Calculations on amorphous In82Mg18 oxide with r2SCAN+rVV10 (remark: a learned potential made the glass) yield a harmonic heat capacity (500 K) of 0.453 J/(g K) and a harmonic heat capacity (600 K) of 0.465 J/(g K).
With r2SCAN+rVV10, we obtain for amorphous As33S39Se28 (remark: a learned potential made the glass) a harmonic heat capacity (500 K) of 0.408 J/(g K) and a harmonic heat capacity (600 K) of 0.411 J/(g K).
Calculations on amorphous Zr77Ti23 oxide with r2SCAN+rVV10 (remark: a learned potential made the glass) yield a harmonic heat capacity (100 K) of 0.181 J/(g K), a harmonic heat capacity (150 K) of 0.294 J/(g K), a harmonic heat capacity (200 K) of 0.382 J/(g K), a harmonic heat capacity (250 K) of 0.447 J/(g K), a harmonic heat capacity (300 K) of 0.495 J/(g K) and a harmonic heat capacity (400 K) of 0.555 J/(g K).
With r2SCAN+rVV10, we obtain for amorphous Si58N33O9 at 2.595 g/cm³ (remark: a learned potential made the glass) a harmonic heat capacity (100 K) of 0.221 J/(g K), a harmonic heat capacity (150 K) of 0.382 J/(g K), a harmonic heat capacity (200 K) of 0.518 J/(g K), a harmonic heat capacity (250 K) of 0.629 J/(g K), a harmonic heat capacity (300 K) of 0.717 J/(g K) and a harmonic heat capacity (400 K) of 0.842 J/(g K).